Computed values

Crystal  Symmetry  System  Functional  C adsorption energy (r2SCAN) [eV]  O adsorption energy (r2SCAN) [eV]  r2SCAN adsorption energy of C relative to that of O [eV]
HfRu8Si7  No. 221  (110) face, slab: large  DFT (r2SCAN)  2.57  -0.98  3.55